Computed values

Calculations on the (011) surface of La₃AuO (space group Pnma) with r²SCAN yield a WF of 2.80 eV.
Calculations on GdGaGe (space group P3m1) with r²SCAN yield a maximum local magnetic moment of 7.09 Bohr magnetons, a saturation magnetisation μ_0M_s of 0.00 T, a modulus of the electron spin polarization P(E_F) of 0.00 % and a lowest energy among non-FM spin configurations, referenced to FM of -19 meV per magnetic atom.
With r2SCAN+rVV10, we obtain for Ba₂SiTe₄ (space group P2₁/m) a shear modulus of 12 GPa and a Young's modulus of elasticity of 31 GPa.
With r²SCAN, we obtain for L12 FeNi3 (space group Pm-3m) a net transport spin polarization along the majority-spin direction of 71 %, a smallest principal value of the plasma frequency tensor of 6.86 eV, a maximum directional plasma frequency ω_p,max of 6.86 eV, a bulk resistivity times mean free path, ρ_0λ of 8.2 10⁻¹⁶ Ω m², a resistivity–mean free path product along the most favorable axis of 8.2 10⁻¹⁶ Ω m² and a resistivity–mean free path product along the least favorable axis of 8.2 10⁻¹⁶ Ω m².
With r²SCAN, we obtain for the (31-1) surface of Ca₂Ti₃O₈ (space group C2/m) an ionization potential (IP) of 6.91 eV.
With HSEsol, we obtain for Rb₈Li₈Mg₇RuO₁₆ (space group Cm) a maximum local magnetic moment of 2.11 Bohr magnetons, a saturation magnetisation μ_0M_s of 0.00 T and a lowest energy among non-FM spin configurations, referenced to FM of -2 meV per magnetic atom.
With HSE06, as a correction to r2SCAN, we obtain for the (010) surface of La2MgTiO6 (space group P21/c) a HSE06 electron affinity of 2.18 eV and a HSE06 depth of the valence band maximum below the vacuum level of 7.19 eV.
Calculations on the (100) surface of MgHf₃N₄ (space group I4/mmm) with r2SCAN+rVV10 yield a surface formation energy of 1.92 J/m².
Calculations on the silver interstitial in Bi₂S₃ (space group Pnma) with the study of a defect (r2SCAN+rVV10, against HSE06's band edges) yield an energy of formation of the defect with the Fermi energy at the gap centre, in the growth limit that favours it of 0.31 eV and a midgap interstitial formation energy E_form relative to the elemental phase of 0.31 eV.
With r²SCAN, we obtain for the (11-1) surface of monoclinic BaBiO₃ (space group C2/m) (remark: perhaps lowered by a distortion) a surface formation energy of 0.52 J/m².
Calculations on the (110) surface of Sc4Mg3Cu (space group P4/mmm) with PBEsol yield a surface formation energy of 1.20 J/m².
Calculations on ZnSnAsP (space group Cc) with HSE06 yield a calculated band gap of 1.14 eV.
With r2SCAN+rVV10, we obtain for MgSnBi₂ (space group I-42d) an enthalpy of formation of -0.03 eV atom⁻¹.
With r²SCAN, we obtain for a neutral oxygen-site vacancy in eulytite (Bi₄Si₃O₁₂) (oxygen chemical potential at its upper limit) a defect formation energy of 4.96 eV.
Calculations on Ru₃Sn (space group P4/mmm) with r²SCAN yield a mass per unit volume of 11.62 g/cc, an energy relative to the most stable decomposition products of 287 meV atom⁻¹, a cohesive energy (E_coh) of 5.29 eV atom⁻¹ and a density of states at the Fermi energy of 0.75 per eV per atom.
Calculations on a rhodium dopant on a molybdenum site in Ba₇Sr₅Mo₄N₁₆ (space group P2₁) with r2SCAN, against HSE06's band edges yield a donor level below the CBM of 1.81 eV, an acceptor charge transition level referenced to the VBM of 2.12 eV and a depth of the defect's deepest level from the nearer band edge of 1.26 eV.
With r²SCAN, we obtain for Ca₇PbPt₂₄O₄₈ (space group Cmmm) a mass per unit volume of 10.30 g/cc, an energy relative to the most stable decomposition products of 10 meV atom⁻¹ and a cohesive energy (E_coh) of 4.80 eV atom⁻¹.
With RPBE, we obtain for the (131) surface of TmZrNi₈As₄ (space group Cmmm) a H adsorption energy (RPBE) of -0.48 eV, a N adsorption energy (RPBE) of -0.16 eV and a difference in energy of adsorption (H minus N) at the GGA-RPBE level of -0.31 eV.
Calculations on NbMnSi (space group P-62m) with r²SCAN yield a mass per unit volume of 6.77 g/cc, an energy relative to the most stable decomposition products of 11 meV atom⁻¹ and a density of states at the Fermi energy of 0.56 per eV per atom.
With r2SCAN+rVV10, we obtain for the (21-30) surface of CsK₃ (space group P6₃/mmc) (remark: perhaps lowered by a distortion) a surface formation energy of 0.12 J/m².
Calculations on the (001) surface of Sc₄ZrO (space group C2/c) with r2SCAN+rVV10 yield a surface formation energy of 1.60 J/m².
Calculations on CaWO4 (space group P2/c) with r²SCAN yield an enthalpy of formation of -2.84 eV atom⁻¹. In the lab, CaWO4 (I41/a) shows a formation enthalpy of -1645.2 kJ/mol (single crystal, 298 K).
Calculations on BaCuSe₂ (space group P2₁/c) with HSE06 yield a calculated direct band gap of 2.28 eV.
Calculations on the (10-11) surface of Sc₈Ti₉TaB₃₆ (space group R-3m) with r²SCAN yield a surface formation energy of 3.48 J/m².